{"formula": "gaseous Ta(SiCl2F)F4", "xc": "ωB97X-D3(BJ)", "dipole moment μ [D]": 1.40}